Calculated properties

Compound, Symmetry, Theory, "Near-Fermi-level density of states (DOS, window half-width ≈ 0.4 eV) [states/eV per atom]"
La3HfBi5, P63/mcm, AM05, 0.394